DFT results

## association complex formed by MoHCl3 and AlH3 in the gas phase before they exchange ligands to yield MoH2Cl2 and AlH2Cl, total spin 1
ωB97X-D3(BJ) results
d(Al–Cl) for the bond formed by the reaction: 3.77 Å
Mayer bond order of the Al–Cl bond formed in the reaction: 0.00

## product complex (PC) for the ligand exchange MoOCl3(g) + Al(C2H5)3(g) → MoO(C2H5)Cl2(g) + Al(C2H5)2Cl(g), doublet spin state
ωB97X-D3(BJ) results
d(Al–Cl) for the bond formed by the reaction: 2.30 Å
Mayer bond order of the Al–Cl bond formed in the reaction: 0.57